Calculated properties

According to LDA on r2SCAN+rVV10 geometries, a free-standing (-111) film of 6 cation layers cut from monoclinic (P21/c) Hf0.5Zr0.5O2 (Hf and Zr in alternate planes, bare, doped with 1 Zn for Hf and 1 O vacancy per 44 Å² cell, dopants in the outermost cation layer) (remark: not checked against measurements) has an incorporation energy of Zn from wurtzite ZnO, with monoclinic HfO2 as by-product of 0.399 eV per Zn and a dopant-induced shift in the vacuum-level step ΔE_vac (dopant side minus far side) of 0.09 eV.